NbTi₃N₄ [R3m] was studied in r²SCAN, where its atomic volume equals 9.9 Å³/atom.
NiBaO₃ [R3̄m] was studied in Boltzmann equation in the hybrid HSE06, where its average frequency-normalised phonon broadening at 300 K at the HSE06 level equals 8.3 %.
TiLaN₂ [Pmmn] was studied in r²SCAN, where its lowest Drude plasma frequency in any crystal direction equals 3.07 eV, its maximum directional plasma frequency ωp,max equals 3.90 eV, its ωp,a equals 3.90 eV, its ωp,b equals 3.77 eV, its plasma frequency for light polarized along c equals 3.07 eV and its vF (rms) equals 4.21 10⁵ m/s.
Bi2SbAsO8 [P21] was studied in r²SCAN+rVV10, where its volumetric mass density equals 8.35 g/cm³, its formation energy ΔEcp relative to the most competing phases equals 80 meV per atom and its crystal binding energy relative to isolated atoms equals 4.28 eV/atom.